HSE run on rhombohedral V3MoO6 [No. 146] finished: calculated energy band gap = 1.5 eV
r²SCAN+U run on schafarzikite-type NiSb2O4(100) slab finished: surface formation energy = 0.5 J/m²
r²SCAN run on rhombohedral Sr6CaSn(BO3)6(10-11) slab [No. 148] finished: surface formation energy = 1.1 J/m²
r²SCAN run on cubic NaPaO3(100) slab [No. 221] finished: surface formation energy = 0.8 J/m²